Computed values

Compound; Space group; Method; Remark; Mixing energy relative to GeSi3O8 and CSi3O8 in the P-4 structure [meV per atom]
GeCSi6O16; P-4; vdW-DF-cx; doubtful: it includes the strain energy of another functional's geometry; -1.176